DFT results

Within rev-vdW-DF2, CH3CH(CH3)N adsorbed on Ni/Si-terminated NiSi(010) (axes b < a < c) is found to have a net Bader charge on the adsorbate of -1.36 e, a work function change on adsorption (one adsorbate per 1.16 nm²) of -0.52 eV and a highest harmonic wavenumber of the adsorbate of 3014 cm-1. The mean line of the regular Si atoms inside the Si in a stack of SiO2 on Si(001) under 1.5% biaxial compression was studied in HSE06 ΔSCF (remark: one small model of the interface), where its core-level Si 2p binding energy (from the valence band maximum of Si, calibrated to one measured line) equals 99.18 eV. Tricarbonyl(trimethylenemethane)ruthenium adsorbed on a full inhibitor layer of ethanol (bound by EtOH + OH* → C2H5O* + H2O; 5.4 per nm²) on amorphous Al2O3 with 7.2 OH per nm² (1.11 nm² cell) was studied in transition-state theory on ωB97M-V//r²SCAN+rVV10 (remark: not checked against measurements; one patch of a glass that a learned potential made; the slab has a lower form; with estimated vibrations), where its log10 of the rate constant of molecular desorption in s⁻¹ (150 °C) equals 11.1 and its log10 of the rate constant of molecular desorption in s⁻¹ (250 °C) equals 12.3. Within rev-vdW-DF2, CH3C(CH2)O adsorbed on Ru(0001) (remark: this method missed its lab check) is found to have a formation energy (against CH4(g), H2O(g) and H2(g)) of 1.78 eV.